First-principles data

LiSrSb [Pnma] / r2SCAN+rVV10 / vibrational free energy (50 K): 30 meV/atom / vibrational free energy (100 K): 25 meV/atom / vibrational free energy (200 K): 3 meV/atom / vibrational free energy (298 K): -29 meV/atom / vibrational free energy (600 K): -171 meV/atom / vibrational free energy (1000 K): -418 meV/atom
BaNiO2 [Cmcm], at 300 K / r2SCAN+U / median free path (heat carriers): 9.0 nm / median speed (heat carriers): 3.0 km/s / median lifetime (heat carriers): 2.4 ps
AsCaCuO4 [Imma], holes / HSE06 + spin-orbit coupling / Seebeck coefficient at 900 K (doping 1e+18 per cm³): 719 μV/K / Seebeck coefficient at 900 K (doping 1e+19 per cm³): 521 μV/K / Seebeck coefficient at 900 K (doping 1e+20 per cm³): 325 μV/K / Seebeck coefficient at 900 K (doping 1e+21 per cm³): 141 μV/K
RbNa2SmI6 [R3] / r2SCAN meta-GGA / mean electronic permittivity: 3.30 / mean static permittivity: 6.4 / mean polar phonon: 17 meV / mean phonon: 10 meV